{"formula": "Sr₂YAsO₆", "sg": "R3̄", "case": "neutral O monovacancy, 30-atom host supercell", "xc": "r²SCAN", "maximum atomic displacement in the host lattice [angstrom]": 0.409}
{"formula": "Cd5ZnSTe5", "sg": "Pmm2", "case": "neutral S interstitial, 24-atom cell", "xc": "HSE", "maximum atomic displacement in the host lattice [angstrom]": 0.733}